Calculated properties

## Ir₃FeCe₂Si₄ in P4̄m2
r²SCAN results
Fermi-level DOS projected onto Ce 5d orbitals (per eV per Ce atom): 0.29
Fermi-level DOS projected onto Ce 4f orbitals (per eV per Ce atom): 1.08
Fermi-level DOS projected onto Fe 3d orbitals (per eV per Fe atom): 0.50
Fermi-level DOS projected onto Ir 5d orbitals (per eV per Ir atom): 0.15
Fermi-level DOS projected onto Si 3p orbitals (per eV per Si atom): 0.11

## Mn₂MgNa₂O₆ in C2/m
r2SCAN+U shifted to the HSE06 gap results
n∞: 2.07
high-frequency dielectric constant: 4.27
index of refraction at 589 nm: 2.15
zero-frequency electronic birefringence Δn(0): 0.226
optical anisotropy Δn (589 nm): 0.265
Abbe no.: 17

## GaIn₃Rh₃ in R3̄m
r²SCAN results
average QTAIM atomic volume of Rh: 18.9 Å^3
average QTAIM atomic volume of In: 17.2 Å^3
average QTAIM atomic volume of Ga: 15.1 Å^3

## Fe₂Mn₂VTaGe₂ in P4̄m2
r²SCAN results
d ln μ/d ln V of the magnetic moment μ: 1.50
bulk modulus (K): 117 GPa

## Pr3Cu4Sn4 in Immm
r²SCAN results
Sn 5p electron count per atom (filled states): 3.1
mean energy of the filled tin 5p states measured from the Fermi level: -2.35 eV

## MnPdCl6 in P-31m
HSE06 results
calculated direct band gap: 1.85 eV

## Li₆Ge₂O₇ in P2₁/c
r²SCAN results
band-gap shift per unit pressure: 45.5 meV/GPa
calculated dE_g/d ln V: -3.71 eV
calculated change in the smallest direct energy gap per unit volumetric strain: -3.71 eV
bulk modulus (K): 81.5 GPa

## NaBaLaBr6 in P-31c
r2SCAN + SOC results
electronic band gap at the r2SCAN+SOC level: 4.29 eV

## Zn₄AgSc₅ in P4/mmm
r²SCAN results
formation energy: -0.38 eV atom⁻¹

## VPb₂OF₆ in C2/c
r2SCAN+U results
E_VBM − E_VBM(opposite spin): 1.63 eV
opposite-spin CBM relative to the overall CBM: 0.73 eV

## ScHfCu2Al4 in Amm2
r²SCAN results
atomic volume: 16.1 A^3/atom

## In₄MgLa₁₅ in P4/mmm
r²SCAN results
formation energy: -0.32 eV atom⁻¹

## Pd3GaSn in P21/m
r²SCAN results
L*: 80
CIELAB red-green coordinate a*: 0.00
CIELAB b*: 8
chroma (C*ab): 8

## UCeH₂Cl₄ in P6̄m2
HSE06 results
calculated VBM–CBM gap: 2.55 eV

## C₁₀H₈N₂O₂ in C2/c
r2SCAN+rVV10 results
formation energy: -0.01 eV atom⁻¹

## In₂Cs₃H₄ in C2/c
r2SCAN+rVV10 results
nearest-neighbour In–H distance: 1.87 angstrom
nearest-neighbour Cs–H distance: 2.88 angstrom